compound, case, functional, remark, result
Si2=N• dangling bond near the Si₃N₄/Si(001) interface, "4.2 Å deep in a-Si₃N₄, measured from interface 2", HSE06, one site in one model; one charge is only metastable; this method missed its lab check, transition level above valence band of Si (+1/0) -1.31 eV
Si(111)/SiO₂ interface, "Si dangling bond (backed by three Si, a centre of the Pb family) near the interface, 1.1 Å from interface 1 on the Si side", HISS, one site in one model; the same calculation in HSE06 failed its lab check, transition level above valence band of Si (+1/0) 0.24 eV; transition level above valence band of Si (0/-1) 1.40 eV
interstitial H near the interfaces of HfO₂ on an interfacial SiO₂ layer on Si(001), "6.5 Å into Si from interface 1, upper Si(001)/SiO₂ interface, 2 Si bonds at q = +1, 1 Si bonds at q = -1", r2SCAN, one site in one model; its depth differs with its charge; the same calculation in HSE06 missed its lab check, transition level above valence band of Si (+1/-1) 0.57 eV
missing Si atom close to the Si₄O₅N₂/Si(001) heterointerface, "5.0 Å on the Si side of interface 2, site bonded to 4 Si atoms", HISS, one site in one model; one charge is only metastable; the defect moves or rebonds away from this site; the carrier is trapped on other atoms nearby; the same calculation in HSE06 missed its lab check, transition level above valence band of Si (-1/-2) 1.83 eV
a Si dangling bond (backed by three Si) with added Cl near the interface of Al2O3 on Si(001), "0.9 Å into the Si from interface 1, the upper (001) face of Si against Al2O3", HISS, one site in one model; one charge is only metastable; a lower structure may be missing; the passivant doesn't stay bonded at the defect; the defect moves or rebonds away from this site; the same calculation in HSE06 missed its lab check, transition level above valence band of Si (-1/-2) 1.56 eV
a Si vacancy near the interface of HfO2 on Si(001), "8.5 Å into the Si from interface 1, the upper (001) face of Si against HfO2, at a site bonded to 4 Si", r2SCAN, one site in one model; the defect moves or rebonds away from this site; not converged with the cell's size; the same calculation in HSE06 missed its lab check, transition level above valence band of Si (0/-1) 0.44 eV